DFT results

compound  case  theory  remark  electronic reaction energy [eV]  reaction free energy with each gas at 1 bar (200 °C) [eV]  reaction free energy with each gas at 1 bar (300 °C) [eV]  reaction free energy with each gas at 1 bar (400 °C) [eV]
reaction W((CH3)3CN)2(N(CH3)2)2(g) + 12 HCHO(g) → W(s) + 6 C2H2(g) + 12 CO(g) + 21 H2(g) + 2 N2(g)  -  rev-vdW-DF2  this method missed its lab check, putting depositions too far uphill  25.26  2.78  -0.94  -4.71
reaction Ru(hfac)2(CO)2(g) + 4 N2H4(g) → Ru(s) + 6 HCN(g) + 6 CO(g) + N2(g) + 12 HF(g)  hfac: hexafluoroacetylacetonate  optB88-vdW//rev-vdW-DF2  this method missed its lab check, putting depositions too far uphill  6.20  -10.45  -13.56  -16.66